Within ωB97M-V/SMD//B3LYP-D4 with no outer waters, the [Ga(NCS)(H<sub>2</sub>O)<sub>5</sub>]²⁺ complex in water (octahedral, singlet, ligand bound by 1 N; ligand, in any protonation state: thiocyanate) is found to have a ligand N–Ga Wiberg bond order of 0.58, a smallest Wiberg bond order among the Ga–OH2 bonds of 0.38 and a largest Ga–O(water) Wiberg bond index of 0.39.